At the r2SCAN+rVV10 level, the reaction Ru(tmm)(CO)3 → Ru(tmm)(CO)2* + CO* (Ru(tmm)(CO)3 = tricarbonyl(trimethylenemethane)ruthenium) at a full inhibitor layer of iodoethane (bound by EtI → C2H5* + I*; 1.7 per nm²), less one molecule per cell, on TiN (100), bare (slab cell with a surface area of 1.78 nm²) (remark: an unconfirmed saddle; its electronic state is in doubt) shows a net Bader charge of the reacting Ti atom at the TS of 1.88 e, a net Bader charge of the reacting Ru atom at the TS of 0.75 e and a net Bader charge of the reacting C atom at the TS of 0.78 e.
According to r2SCAN+rVV10, the reaction Ru(PhEt)(Et-chd) → C16H21Ru* + H* (by C-H scission, with further changes of bonds; Ru(PhEt)(Et-chd) = (1-ethyl-1,4-cyclohexadiene)(ethylbenzene)ruthenium) on bare TiSi2(001) in the C54 phase (slab cell with a surface area of 1.57 nm²) (remark: crowded by its periodic images; other bonds change too; the slab has a lower form) has a net Bader charge of the reacting Ti atom at the TS of 1.38 e, a net Bader charge of the reacting C atom at the TS of -0.20 e and a net Bader charge of the reacting H atom at the TS of -0.34 e.